Simulation summary

When a substitutional B impurity at the C site in 3C-SiC (charge -1, no free-carrier scattering) is calculated with r2SCAN + T-matrix and Boltzmann transport (remark: this method missed its lab check on dopants that give free carriers; the defect's scattering is probably a little low; the change in the bonds probably reaches beyond the atoms calculated), the lattice thermal conductivity at room temperature for a defect concentration of 1 × 10¹⁷ cm⁻³ is 505 W m-1 K-1, the κ_lat(300 K) at a defect concentration of 1×10¹⁸ cm⁻³ is 504 W m-1 K-1, the phonon thermal conductivity at room temperature and a defect density of 1 × 10¹⁹ cm⁻³ is 499 W m-1 K-1, the κ_latt(300 K) at a defect concentration of 1×10²⁰ cm⁻³ is 457 W m-1 K-1 and the lattice thermal conductivity (LTC) with 1 × 10^21 defects/cm^3 at room temperature is 314 W m-1 K-1.